DFT results

We ran LAK on r²SCAN geometries on an O atom (bonded to 1 In and 2 Ga; 1.79 Å from the defect) at interstitial H (charge +1; as a hydroxyl; nearest metals In at 2.4 Å, Zn at 2.5 Å, Zn at 2.6 Å, In at 2.6 Å and Ga at 2.7 Å) in amorphous InGaZnO4 (remark: such values missed their lab check; a learned potential made the glass) and found that its quadrupole coupling C_Q of ¹⁷O is 5.28 MHz.